Simulation summary

Calculations on Rb2CuHgBr5 [Cmc21] with r2SCAN+rVV10 yield a magnitude of the Hg quadrupole coupling constant of 149 MHz and a highest NQR transition frequency for Hg of 76.7 MHz.
Calculations on Au2 Cs2 Ge1 S4 [Fddd] with r2SCAN+rVV10 yield a magnitude of the Au quadrupole coupling constant of 696 MHz and a highest NQR transition frequency for Au of 357 MHz.
With r2SCAN meta-GGA, we obtain for Ir1 Mg2 Zn2 [C2/c] a magnitude of the Ir quadrupole coupling constant of 173 MHz and a highest NQR transition frequency for Ir of 92.3 MHz.
Calculations on KHgCdCl5 [C2/c] with r2SCAN+rVV10 yield a magnitude of the Hg quadrupole coupling constant of 97.1 MHz and a highest NQR transition frequency for Hg of 54.3 MHz.
Calculations on Gd1 Ir1 Ru1 Si2 [I-4m2] with r2SCAN meta-GGA yield a magnitude of the Ru quadrupole coupling constant of 15.2 MHz, a highest NQR transition frequency for Ru of 4.55 MHz, an EFG V_zz (Ir) of 10.4 ×10²¹ V/m², a η_Q(Ir) of 0.00, a magnitude of the Ir quadrupole coupling constant of 205 MHz and a highest NQR transition frequency for Ir of 102 MHz.
With r2SCAN meta-GGA, we obtain for Al5 Au2 Sr1 [Immm] a magnitude of the Au quadrupole coupling constant of 26.9 MHz and a highest NQR transition frequency for Au of 15.3 MHz.
With r2SCAN meta-GGA, we obtain for Ba1 Ga1 Ir2 P1 [I4mm] a magnitude of the Ir quadrupole coupling constant of 283 MHz and a highest NQR transition frequency for Ir of 148 MHz.
Calculations on ZrOsSi [Pnma] with r2SCAN meta-GGA yield a magnitude of the Os quadrupole coupling constant of 241 MHz and a highest NQR transition frequency for Os of 134 MHz.
Calculations on Ba3 Ir2 O9 Sr1 [P-3m1] with r2SCAN meta-GGA yield a magnitude of the Ir quadrupole coupling constant of 74.9 MHz and a highest NQR transition frequency for Ir of 37.4 MHz.
Calculations on Nb4Ru5Ir4 [I4/m] with r2SCAN meta-GGA yield a magnitude of the Ir quadrupole coupling constant of 26.3 MHz and a highest NQR transition frequency for Ir of 13.6 MHz.
With r2SCAN meta-GGA, we obtain for As1 Au1 Ba6 [P-31c] a magnitude of the Au quadrupole coupling constant of 24.9 MHz, a highest NQR transition frequency for Au of 12.5 MHz, an EFG V_zz (As) of -1.71 ×10²¹ V/m², a magnitude of the As quadrupole coupling constant of 12.9 MHz and a highest NQR transition frequency for As of 6.45 MHz.
With r2SCAN meta-GGA, we obtain for Al9 Ir2 La1 [I41/amd] a magnitude of the Ir quadrupole coupling constant of 233 MHz and a highest NQR transition frequency for Ir of 126 MHz.